DFT results

- Ba6Au5Bi [Immm]: DFT (r2SCAN) N_5d(EF) of Ba in states/(eV·Ba atom) 0.92, N_5d(EF) of Au in states/(eV·Au atom) 0.047, N_6s(EF) of Bi in states/(eV·Bi atom) 0.025, N_6p(EF) of Bi in states/(eV·Bi atom) 0.32
- Y4AuGe8 [Pmm2]: DFT (r2SCAN) Bader partial charge averaged over Y sites 1.67 e, Bader partial charge averaged over Au sites -1.14 e, Bader partial charge averaged over Ge sites -0.69 e
- Li3MnV2Se6 [C2/m]: DFT (r2SCAN) average Bader volume per Li atom 3.8 Å3, average Bader volume per Mn atom 11.2 Å3, average Bader volume per V atom 10.6 Å3, average Bader volume per Se atom 30.1 Å3
- LaNiPdSb2 [P4/nmm]: DFT (r2SCAN) real relative permittivity (n² − k²) at 633 nm 0.81, dielectric loss factor ε″ at 633 nm wavelength 16
- RbNa7Co2O6 [C2/m]: r2SCAN+U magnitude of e²qQ/h at the Co site 46.2 MHz, frequency of the uppermost Co NQR line 9.87 MHz
- Ba4Pt3Ag [Pmm2]: DFT (r2SCAN) N(EF) with SOC 0.32 per eV per atom
- Zr4SnSe8 [R-3m], Sn-119 Mossbauer data: r2SCAN+rVV10 δIS (Sn, rel. to CaSnO3 or SnO2) 3.76 mm/s, QS(Sn) 0.08 mm/s, EFG Vzz (Sn) -0.91 ×10²¹ V/m², η of the EFG at Sn 0.00
- Cs2AcUS4 [P2/m]: r2SCAN+rVV10 EFG Vzz (Ac) 18.2 ×10²¹ V/m², η of the EFG at Ac 0.35
- Li2SrCoO4 [I-42m]: r2SCAN+U per-atom electron population of the occupied Co(3d) states 6.7, band center ε_3d − E_VBM of occupied Co states -5.04 eV, per-atom electron population of the occupied O(2p) states 5.2, band center ε_2p − E_VBM of occupied O states -1.90 eV
- FeGa2Se2S2 [C2]: DFT (r2SCAN) maximum integrated spin magnetization within an atomic sphere 3.29 μB
- MgPd9Zn2 [P4/mmm]: DFT (r2SCAN) V/N 14.7 Å3/atom
- CaIrPdGa2 [P4/nmm]: DFT (r2SCAN) CIELAB lightness L* 82, a* 1, yellowness (b*) 6, colour coordinate C* (CIELAB) 6
- SrPtP [P213]: DFT (r2SCAN) solar absorptance of an opaque sample 55 %, fraction of daylight transmitted by a 10-nm-thick film 36 %, average imaginary part of the interband relative permittivity (800–2500 nm) 25
- SrCaSn2Te4 [P2/m]: r2SCAN+rVV10 V/N 33.6 Å3/atom
- Tl5PS4Br2 [Amm2]: r2SCAN+rVV10 minimum P–S interatomic distance 2.05 Å, minimum Tl–S interatomic distance 3.06 Å, minimum Tl–Br interatomic distance 3.16 Å
- Th3Ga2 [P4/mbm]: DFT (r2SCAN) D_calc 10.2 g/cm^3